crystal & space group & case & method & remark & result \\
\hline
NbTe4 & P4/ncc & - & r2SCAN+rVV10 & - & shear modulus 25 GPa; Young's modulus 63 GPa \\
orthorhombic Zr$_{3}$AlN & Cmcm, no. 63 & (010)-oriented surface & the study of adsorption in HSE06+D4 (starting from r2SCAN's structures) & - & adsorption energy of H by HSE06+D4 -0.758 eV \\
monoclinic Ag$_{8}$In$_{8}$NTe$_{15}$ & C2, no. 5 & - & DFT-r2SCAN & - & bulk modulus 42 GPa \\
TaNbSe & P4/nmm & - & r2SCAN+rVV10 & - & elongation of the equilibrium shape 1; flatness of the equilibrium shape 5.49; share of the equilibrium shape on its main form of face 72 %; mean surface energy of the equilibrium shape 0.659 J/m²; formation energy of a 5 nm particle -0.466 eV per atom; sphericity of the equilibrium shape 0.60 \\
hexagonal Hf$_{2}$CBi & P6$_{3}$/mmc, no. 194 & (11$\bar{2}$0)-oriented surface & DFT-r2SCAN & on (11−20), N next to Hf, H to Bi and Hf & energy of NH3's fragments side by side in r2SCAN -2.26 eV \\
rhombohedral MgCr$_{2}$F$_{12}$ & R$\bar{3}$, no. 148 & - & r2SCAN+rVV10 & - & barrier to sliding 1.40 meV/Å²; barrier to sliding, at the harder gap if there are two 1.40 meV/Å² \\
triclinic MnAl$_{7}$Ru$_{8}$O$_{32}$ & P$\bar{1}$, no. 2 & - & DFT-r2SCAN & - & density 5.52 g/cm³; energy above competing phases 8 meV/atom; cohesive energy 5.47 eV/atom \\
orthorhombic Rb$_{2}$HfSe$_{3}$ & Cmcm, no. 63 & - & r2SCAN+rVV10 & - & net moment 0.00 μB/atom \\
orthorhombic NaGaO$_{2}$ & Pna2$_{1}$, no. 33 & - & an optimally tuned hybrid (PBE-based, with a spin-orbit correction) & - & computed excess of the least direct gap over the band gap, by the optimally tuned hybrid 0.00 eV \\
tetragonal TaRuPd$_{2}$ & P4/mmm, no. 123 & (001)-oriented surface & DFT-r2SCAN & - & work function 4.17 eV \\
rhombohedral CdSn$_{2}$As$_{2}$ & R$\bar{3}$m, no. 166 & - & r2SCAN+rVV10 & - & density 6.85 g/cm³; cohesive energy 2.98 eV/atom; states at Fermi level 0.26 per eV per atom \\
Mg3Te2Se & Cc & interstitial Cl & r2SCAN+rVV10 & with the framework broken & binding energy of one added Cl atom 0.15 eV \\